With r2SCAN+D4, we obtain for rhombohedral Lu(OH)$_3$ [R3c] a density of 5.32 g/cm³ and an energy above competing phases of 50 meV/atom.
Calculations on orthorhombic LiCrPO$_4$ [Fdd2] with r2SCAN+U+rVV10 yield a density of 3.52 g/cm³ and an energy above competing phases of 56 meV/atom.
With r2SCAN, we obtain for hexagonal Tl$_3$ReO$_5$ [P6$_3$mc] a density of 7.72 g/cm³ and a cohesive energy of 4.37 eV/atom.
Calculations on monoclinic RbSc(SO$_4$)$_2$ [C2/m] with r2SCAN yield a density of 2.85 g/cm³, an energy above competing phases of -22 meV/atom and a cohesive energy of 5.00 eV/atom.
Calculations on Ce2CoNi3 [R-3m] with PBE yield a density of 9.31 g/cm³, an energy above competing phases of 2 meV/atom, a cohesive energy of 5.01 eV/atom and a states at Fermi level of 1.64 per eV per atom.
Calculations on Rh3Tl4In2 [I4/mcm] with r2SCAN yield a density of 11.71 g/cm³, an energy above competing phases of 84 meV/atom, a cohesive energy of 3.43 eV/atom and a states at Fermi level of 0.44 per eV per atom.
With r2SCAN, we obtain for Na2S3O10 [C2] a density of 1.96 g/cm³, an energy above competing phases of 18 meV/atom and a cohesive energy of 4.19 eV/atom.
Calculations on SrRu2O6 [C2/m] with r2SCAN yield a density of 5.04 g/cm³, an energy above competing phases of 109 meV/atom and a cohesive energy of 5.05 eV/atom.
With r2SCAN, we obtain for elpasolite Rb$_2$NaYF$_6$ a density of 3.83 g/cm³ and a cohesive energy of 4.78 eV/atom.
Calculations on cubic VF$_3$ [Im-3] with r2SCAN yield a density of 3.45 g/cm³, an energy above competing phases of 12 meV/atom and a cohesive energy of 5.10 eV/atom. In experiments on VF3 (R-3c), the cohesive energy is 5.09 eV per atom (heats of formation). In experiments on VF3 (hexagonal, R-3c), the density is 3.363 g/cm³.
With PBE, we obtain for La2Ni4B5 [C2/m] (no spin) a density of 6.98 g/cm³, a cohesive energy of 5.74 eV/atom and a states at Fermi level of 0.52 per eV per atom.
Calculations on orthorhombic K$_2$Co$_3$Se$_4$ [Ibam] with r2SCAN yield a density of 4.31 g/cm³ and a cohesive energy of 3.61 eV/atom.